First-principles data

formula, case, method, remark, segregation energy from its most stable site in bulk Cu (negative if bound) (most stable site) [eV]
C in fcc Cu (at the Σ7 (321)[1̄11] STGB), solute coverage of 1.05 nm⁻², RPBE, the same calculation in r2SCAN missed its lab check, -0.46